Calculations on P21/c Hf0.5Zr0.5O2 with 6.25% of the cations replaced by Ti (Hf15Zr15Ti2O64 SQS supercell, one configuration, matched to the polar phase's (001) plane at +3% biaxial strain, own lowest-energy orientation) with r2SCAN+rVV10 yield an ECN(Ti) of 5.3, a mean bond length around Ti of 1.992 Å, an ECN(Hf) of 6.7, a mean bond length around Hf of 2.130 Å, an ECN(Zr) of 6.6 and a mean bond length around Zr of 2.140 Å.
With r2SCAN+rVV10, we obtain for antipolar Pbca-ZrO2 with 6.25% of the host cations replaced by titanium (Zr30Ti2O64 SQS supercell, one configuration, matched to the polar phase's (001) plane at +3% biaxial strain, own lowest-energy orientation) an ECN(Ti) of 5.8, a mean bond length around Ti of 2.043 Å, an ECN(Zr) of 6.8, a mean bond length around Zr of 2.168 Å, an ECN(O) of 3.4 and a mean bond length around O of 2.154 Å.
With r2SCAN+rVV10, we obtain for a rutile cell of 16 TiO2 formula units with 2 Ti replaced with Al and 1 O atom removed (most stable configuration found, (101)-oriented film, +2% in-plane biaxial strain, P1 symmetry) (remark: not checked against measurements; the rutile cell can't hold a distortion that may lower it; for one orientation of the dopants) an effective co-ordination number of titanium of 5.4, a largest Ti displacement magnitude u_max from ideal positions of 0.39 Å and a largest O displacement magnitude u_max from ideal positions of 0.16 Å.
Calculations on Ruddlesden-Popper Sr4Ti3O10 ((001) film at +2% biaxial strain, space group Aea2) with r2SCAN+rVV10 (remark: not checked against measurements) yield an effective co-ordination number of titanium of 5.7, a largest Ti displacement magnitude u_max from ideal positions of 0.13 Å and a largest O displacement magnitude u_max from ideal positions of 0.07 Å.